First-principles data

surface step N2H4* + Cl* → NH2NH* + HCl* on an Ru(0001) slab carrying 6.9 preadsorbed Cl atoms per nm², A = 1.02 nm² by harmonic transition-state theory on RPBE//rev-vdW-DF2 (remark: an adsorbed state may be short-lived; the barrier may be too high, as the path starts above the reactants' lowest state) => 300 °C reverse rate constant per site at unit coverages, log10(k/s⁻¹) 9.0
the reaction Mo(CO)5* → Mo(CO)4* + CO* on Si-terminated hexagonal MoSi2(10-11) by harmonic transition-state theory on rev-vdW-DF2 (remark: this method missed its lab check on barriers) => 300 °C reverse rate constant per site at unit coverages, log10(k/s⁻¹) 3.0
SiH4* decomposition to SiH3* and H* on the (111) face of rhodium carrying 1.9 acetylacetonate groups per square nanometer, 1.57 nm² cell, acac: acetylacetonate by harmonic transition-state theory on r2SCAN+rVV10//rev-vdW-DF2 (remark: the same calculation in rev-vdW-DF2 missed its lab check on clean surfaces' barriers; an adsorbed state may be short-lived; the saddle is mainly another motion than the bond's breaking; the slab's lower magnetic state isn't used) => 300 °C reverse rate constant per site at unit coverages, log10(k/s⁻¹) -8.0
scission of chemisorbed Si2H6 into adsorbed SiH3SiH2 and adsorbed H on CsCl-type RuSi(110) with Ru/Si termination by harmonic transition-state theory on r2SCAN+rVV10//rev-vdW-DF2 (remark: the same calculation in rev-vdW-DF2 missed its lab check on barriers; a bond is so stretched that an adsorbate may be little more than its pieces; it probably has a faster way to split) => 300 °C reverse rate constant per site at unit coverages, log10(k/s⁻¹) 10.3
the reaction Si3H8* → SiH3SiH2* + SiH3* on Si-terminated C49-TiSi2(021) (axes a < c < b) by harmonic transition-state theory on r2SCAN+rVV10//rev-vdW-DF2 (remark: the same calculation in rev-vdW-DF2 missed its lab check on barriers; further bonds break past the saddle) => 300 °C reverse rate constant per site at unit coverages, log10(k/s⁻¹) 1.9, log10 of the probability of reaction per surface impingement from the gas at 300 °C 0.0
reaction Si2H6* → 2 SiH3* on Si-terminated ZrSi2(021) (axes c < a < b) by harmonic transition-state theory on r2SCAN+rVV10//rev-vdW-DF2 (remark: the same calculation in rev-vdW-DF2 missed its lab check on barriers; DFT didn't follow the whole path) => 300 °C reverse rate constant per site at unit coverages, log10(k/s⁻¹) -5.5, log10 of the probability of reaction per surface impingement from the gas at 300 °C -0.5
dissociation of adsorbed AlClI into adsorbed AlI and Cl on the Al/Co-terminated CoAl(110) surface by harmonic transition-state theory on optB88-vdW//rev-vdW-DF2 (remark: the same calculation in rev-vdW-DF2 missed its lab check on barriers; the barrier may be far too high, as the path may not begin at the reactant's lowest pose) => 300 °C reverse rate constant per site at unit coverages, log10(k/s⁻¹) 8.7
the reaction cyclo[CH2CH2CH2CH2CH2CH2]* → cyclo[CH2CH2CH2CH2CH2CH]* + H* on W(110) by harmonic transition-state theory on RPBE//rev-vdW-DF2 => 300 °C reverse rate constant per site at unit coverages, log10(k/s⁻¹) 3.6, log10 of the probability of reaction per surface impingement from the gas at 300 °C -13.0
the reaction SiH3OC(CH3)(CHC(CH3)(O))* → acac* + SiH3* on Co/Si-terminated CoSi2(110), acac: acetylacetonate by harmonic transition-state theory on rev-vdW-DF2 (remark: this method missed its lab check on barriers; it probably has a faster way to split) => 300 °C reverse rate constant per site at unit coverages, log10(k/s⁻¹) -1.4, log10 of the probability of reaction per surface impingement from the gas at 300 °C 0.0
the reaction hfac* + H2O2* → Hhfac* + OOH* on Ir(111), Hhfac: hexafluoroacetylacetone (enol), hfac: hexafluoroacetylacetonate by harmonic transition-state theory on r2SCAN+rVV10//rev-vdW-DF2 (remark: the same calculation in rev-vdW-DF2 missed its lab check on barriers) => 300 °C reverse rate constant per site at unit coverages, log10(k/s⁻¹) 12.9
reaction of adsorbed NH3 with adsorbed Cl to give adsorbed NH2 and adsorbed HCl on Al-terminated γ-TiAl(110) by harmonic transition-state theory on RPBE//rev-vdW-DF2 => 300 °C reverse rate constant per site at unit coverages, log10(k/s⁻¹) 8.2
the reaction Pt(CH3)(CO)2* → Pt(CH3)(CO)* + CO* on Si-terminated PtSi(011) (axes b < a < c) by harmonic transition-state theory on optB88-vdW//rev-vdW-DF2 (remark: the same calculation in rev-vdW-DF2 missed its lab check on barriers; a pose with a barely broken bond is lower) => 300 °C reverse rate constant per site at unit coverages, log10(k/s⁻¹) 10.2
the reaction SiClI3* → SiI3* + Cl* on Si-terminated NiSi2(111) by harmonic transition-state theory on RPBE//rev-vdW-DF2 (remark: a lower path, on which other bonds change too, may exist) => 300 °C reverse rate constant per site at unit coverages, log10(k/s⁻¹) -2.5, log10 of the probability of reaction per surface impingement from the gas at 300 °C -13.6
surface decomposition of SiFI3* to SiFI2* + I* on the Si termination of tetragonal-phase WSi2(112) by harmonic transition-state theory on rev-vdW-DF2 (remark: this method missed its lab check on barriers; the surface itself rearranges; the saddle is mainly another motion than the bond's breaking) => 300 °C reverse rate constant per site at unit coverages, log10(k/s⁻¹) -4.4
the reaction Al(CH3CH(CH2)CH3)2* + CuI* → Al(CH3CH(CH2)CH3)2I* + Cu* on Al-terminated θ-CuAl2(001) by harmonic transition-state theory on optB88-vdW//rev-vdW-DF2 (remark: the same calculation in rev-vdW-DF2 missed its lab check on barriers; the surface itself rearranges; the barrier may be too low, as DFT didn't follow the whole path) => 300 °C reverse rate constant per site at unit coverages, log10(k/s⁻¹) 4.2
dissociation of adsorbed BC into adsorbed B and C on the Si-terminated (10-12) surface of TaSi2 by harmonic transition-state theory on r2SCAN+rVV10//rev-vdW-DF2 (remark: the same calculation in rev-vdW-DF2 missed its lab check on barriers; the surface itself rearranges) => 300 °C reverse rate constant per site at unit coverages, log10(k/s⁻¹) 3.3
dissociation of adsorbed AlClI into adsorbed AlI and Cl on the Al/Rh-terminated RhAl(110) surface by harmonic transition-state theory on rev-vdW-DF2 (remark: this method missed its lab check on barriers; a lower path, on which other bonds change too, may exist) => 300 °C reverse rate constant per site at unit coverages, log10(k/s⁻¹) 9.0
the reaction Mo(CO)5* → Mo(CO)4* + CO* on Si-terminated Mo3Si(110) by harmonic transition-state theory on r2SCAN+rVV10//rev-vdW-DF2 (remark: the same calculation in rev-vdW-DF2 missed its lab check on barriers; the saddle is mainly another motion than the bond's breaking) => 300 °C reverse rate constant per site at unit coverages, log10(k/s⁻¹) 1.8
SiH3N(CH3)2* -> SiH2N(CH3)2* + H* on IrSi(011) with Si termination, in the b < a < c setting by harmonic transition-state theory on r2SCAN+rVV10//rev-vdW-DF2 (remark: the same calculation in rev-vdW-DF2 missed its lab check on barriers; it probably has a faster way to split; the saddle is mainly another motion than the bond's breaking) => 300 °C reverse rate constant per site at unit coverages, log10(k/s⁻¹) -3.6, log10 of the probability of reaction per surface impingement from the gas at 300 °C 0.0
elementary step *HI → *H + *I on the Hf/N-terminated (100) surface of HfN by harmonic transition-state theory on RPBE//rev-vdW-DF2 (remark: the program warned about an electronic state; probably too high; no saddle, as the path falls straight to the products; a reactant or product has no intact minimum) => 300 °C reverse rate constant per site at unit coverages, log10(k/s⁻¹) -8.2
the reaction cyclo[C(CH3)CH2CH2CH2CH]* → cyclo[C(CH3)CH2CH2CHCH]* + H* on Sc/Si-terminated ScSi(010) (axes c < a < b) by harmonic transition-state theory on RPBE//rev-vdW-DF2 (remark: the program warned about an electronic state) => 300 °C reverse rate constant per site at unit coverages, log10(k/s⁻¹) 3.4, log10 of the probability of reaction per surface impingement from the gas at 300 °C -12.6
reaction Mo((CH3)3CNH)N* → Mo((CH3)3CN)N* + H* on Mo/N-terminated β-Mo2N(001) by harmonic transition-state theory on r2SCAN+rVV10//rev-vdW-DF2 (remark: the same calculation in rev-vdW-DF2 missed its lab check on barriers; the program warned about an electronic state) => 300 °C reverse rate constant per site at unit coverages, log10(k/s⁻¹) 1.8
surface step SiH4* + F* → SiH3* + HF* on an Mo(110) slab carrying 10.7 preadsorbed F atoms per nm², A = 1.12 nm² by harmonic transition-state theory on rev-vdW-DF2 (remark: this method missed its lab check on clean surfaces' barriers; an adsorbed state may be short-lived; the layer rearranges into a higher form than its reference, and a lower one may exist; the layer has a lower arrangement that the search missed; the barrier may be too high, as the path starts above the reactants' lowest state; only an estimate, as no saddle converged) => 300 °C reverse rate constant per site at unit coverages, log10(k/s⁻¹) -1.2
SiH2I* → SiH2* + I* step on the Ni-terminated δ-Ni2Si(100) slab (axes b < a < c) by harmonic transition-state theory on r2SCAN+rVV10//rev-vdW-DF2 (remark: the same calculation in rev-vdW-DF2 missed its lab check on barriers) => 300 °C reverse rate constant per site at unit coverages, log10(k/s⁻¹) 6.3